Simulation summary

| Compound | Symmetry | Case | Functional | Result |
|---|---|---|---|---|
| Ba2La2Cu2Se3S3 | Pm | +4.5% biaxial strain in the (001) plane, other dimensions held | PET-MAD-S 1.6+D3(BJ) (machine-learned potential) | E<sub>strain</sub> 35.68 meV per atom; ⟨σ<sub>∥</sub>⟩ (tension positive) 4.134 GPa |
| GaAu<sub>3</sub>Mg<sub>4</sub> | R-3m | - | HSE | density of states within about 0.2 eV of the Fermi energy 0.243 states/eV per atom |